First-principles data

## an isolated pair of neutral Li and K atoms, lowest electronic state found, the interaction energy over the bare nuclei's repulsion
scalar-relativistic r2SCAN results
remark: not checked against measurements
screening function χ at an internuclear separation of 2 Å: 0.00309
screening function χ at an internuclear separation of 2.2 Å: 0.00182
screening function χ at an internuclear separation of 2.4 Å: 0.000693
screening function χ at an internuclear separation of 2.6 Å: -0.000295
screening function χ at an internuclear separation of 2.8 Å: -0.00111

## an isolated pair of neutral Y and Pt atoms, lowest electronic state found, the interaction energy over the bare nuclei's repulsion
scalar-relativistic r2SCAN results
remark: not checked against measurements; lacks spin-orbit coupling, which matters here
screening function χ at an internuclear separation of 1.1 Å: 0.00365
screening function χ at an internuclear separation of 1.2 Å: 0.00244
screening function χ at an internuclear separation of 1.3 Å: 0.00160
screening function χ at an internuclear separation of 1.4 Å: 0.00102
screening function χ at an internuclear separation of 1.5 Å: 0.000602
screening function χ at an internuclear separation of 1.6 Å: 0.000312

## an isolated pair of neutral Lu and Bi atoms, lowest electronic state found, the interaction energy over the bare nuclei's repulsion
scalar-relativistic r2SCAN results
remark: not checked against measurements
screening function χ at an internuclear separation of 1 Å: 0.00400
screening function χ at an internuclear separation of 1.1 Å: 0.00285

## isolated neutral V–Rb atom pair, lowest state found, V(r)/(Z_1Z_2e²/4πε_0r)
scalar-relativistic r2SCAN results
remark: not checked against measurements; r2SCAN's free V atom has a configuration that isn't the lowest in CCSD(T)
screening function χ at an internuclear separation of 0.9 Å: 0.0145
screening function χ at an internuclear separation of 1 Å: 0.0104
screening function χ at an internuclear separation of 1.1 Å: 0.00749
screening function χ at an internuclear separation of 1.2 Å: 0.00539
screening function χ at an internuclear separation of 1.3 Å: 0.00391
screening function χ at an internuclear separation of 1.4 Å: 0.00283

## isolated neutral Ca–Co atom pair, lowest state found, V(r)/(Z_1Z_2e²/4πε_0r)
scalar-relativistic r2SCAN results
remark: not checked against measurements; r2SCAN's free Co atom has a configuration that isn't the lowest in CCSD(T)
screening function χ at an internuclear separation of 0.8 Å: 0.0167
screening function χ at an internuclear separation of 0.9 Å: 0.0111
screening function χ at an internuclear separation of 1 Å: 0.00739
screening function χ at an internuclear separation of 1.1 Å: 0.00483
screening function χ at an internuclear separation of 1.2 Å: 0.00302
screening function χ at an internuclear separation of 1.3 Å: 0.00178

## isolated neutral Nb–Te atom pair, lowest state found, V(r)/(Z_1Z_2e²/4πε_0r)
scalar-relativistic r2SCAN results
remark: not checked against measurements
screening function χ at an internuclear separation of 0.8 Å: 0.0160
screening function χ at an internuclear separation of 0.9 Å: 0.0113
screening function χ at an internuclear separation of 1 Å: 0.00826
screening function χ at an internuclear separation of 1.1 Å: 0.00610
screening function χ at an internuclear separation of 1.2 Å: 0.00450
screening function χ at an internuclear separation of 1.3 Å: 0.00331

## isolated neutral Ti–Hf atom pair, lowest state found, V(r)/(Z_1Z_2e²/4πε_0r)
scalar-relativistic r2SCAN results
remark: not checked against measurements; r2SCAN's free Ti atom has a configuration that isn't the lowest in CCSD(T); lacks spin-orbit coupling, which matters here
screening function χ at an internuclear separation of 1.6 Å: 0.000315
screening function χ at an internuclear separation of 1.8 Å: -1.17e-05
screening function χ at an internuclear separation of 2 Å: -0.000138

## isolated neutral V–Br atom pair, lowest state found, V(r)/(Z_1Z_2e²/4πε_0r)
scalar-relativistic r2SCAN results
remark: not checked against measurements
screening function χ at an internuclear separation of 0.25 Å: 0.185
screening function χ at an internuclear separation of 0.3 Å: 0.145
screening function χ at an internuclear separation of 0.35 Å: 0.117
screening function χ at an internuclear separation of 0.4 Å: 0.0920
screening function χ at an internuclear separation of 0.45 Å: 0.0723
screening function χ at an internuclear separation of 0.5 Å: 0.0579

## isolated neutral Co–Ge atom pair, lowest state found, V(r)/(Z_1Z_2e²/4πε_0r)
scalar-relativistic r2SCAN results
remark: not checked against measurements; r2SCAN's free Co atom has a configuration that isn't the lowest in CCSD(T)
screening function χ at an internuclear separation of 0.9 Å: 0.0114
screening function χ at an internuclear separation of 1 Å: 0.00766
screening function χ at an internuclear separation of 1.1 Å: 0.00507
screening function χ at an internuclear separation of 1.2 Å: 0.00329
screening function χ at an internuclear separation of 1.3 Å: 0.00211
screening function χ at an internuclear separation of 1.4 Å: 0.00130

## an isolated pair of neutral O and Sn atoms, lowest electronic state found, the interaction energy over the bare nuclei's repulsion
scalar-relativistic r2SCAN results
remark: not checked against measurements
screening function χ at an internuclear separation of 1.1 Å: 0.00725
screening function χ at an internuclear separation of 1.2 Å: 0.00423
screening function χ at an internuclear separation of 1.3 Å: 0.00204
screening function χ at an internuclear separation of 1.4 Å: 0.000514
screening function χ at an internuclear separation of 1.5 Å: -0.000511
screening function χ at an internuclear separation of 1.6 Å: -0.00117

## isolated neutral Ca–Ni atom pair, lowest state found, V(r)/(Z_1Z_2e²/4πε_0r)
scalar-relativistic r2SCAN results
remark: not checked against measurements
screening function χ at an internuclear separation of 1.1 Å: 0.00499
screening function χ at an internuclear separation of 1.2 Å: 0.00314
screening function χ at an internuclear separation of 1.3 Å: 0.00186
screening function χ at an internuclear separation of 1.4 Å: 0.00100
screening function χ at an internuclear separation of 1.5 Å: 0.000442
screening function χ at an internuclear separation of 1.6 Å: 8.33e-05

## isolated neutral As–Kr atom pair, lowest state found, V(r)/(Z_1Z_2e²/4πε_0r)
scalar-relativistic r2SCAN results
remark: not checked against measurements
screening function χ at an internuclear separation of 0.7 Å: 0.0246
screening function χ at an internuclear separation of 0.8 Å: 0.0167
screening function χ at an internuclear separation of 0.9 Å: 0.0119
screening function χ at an internuclear separation of 1 Å: 0.00870
screening function χ at an internuclear separation of 1.1 Å: 0.00645
screening function χ at an internuclear separation of 1.2 Å: 0.00478

## isolated neutral B–Ne atom pair, lowest state found, V(r)/(Z_1Z_2e²/4πε_0r)
scalar-relativistic r2SCAN results
remark: not checked against measurements
screening function χ at an internuclear separation of 2 Å: 0.00112
screening function χ at an internuclear separation of 2.2 Å: 0.000606
screening function χ at an internuclear separation of 2.4 Å: 0.000296
screening function χ at an internuclear separation of 2.6 Å: 0.000124

## isolated neutral K–I atom pair, lowest state found, V(r)/(Z_1Z_2e²/4πε_0r)
scalar-relativistic r2SCAN results
remark: not checked against measurements
screening function χ at an internuclear separation of 2 Å: 0.000560
screening function χ at an internuclear separation of 2.2 Å: 3.67e-05
screening function χ at an internuclear separation of 2.4 Å: -0.000307
screening function χ at an internuclear separation of 2.6 Å: -0.000526

## isolated neutral Sc–Ta atom pair, lowest state found, V(r)/(Z_1Z_2e²/4πε_0r)
scalar-relativistic r2SCAN results
remark: not checked against measurements
screening function χ at an internuclear separation of 0.3 Å: 0.118
screening function χ at an internuclear separation of 0.35 Å: 0.0916
screening function χ at an internuclear separation of 0.4 Å: 0.0716
screening function χ at an internuclear separation of 0.45 Å: 0.0562
screening function χ at an internuclear separation of 0.5 Å: 0.0446
screening function χ at an internuclear separation of 0.6 Å: 0.0293

## an isolated pair of neutral Ga and Ge atoms, lowest electronic state found, the interaction energy over the bare nuclei's repulsion
scalar-relativistic r2SCAN results
remark: not checked against measurements
screening function χ at an internuclear separation of 2 Å: -0.000186
screening function χ at an internuclear separation of 2.2 Å: -0.000352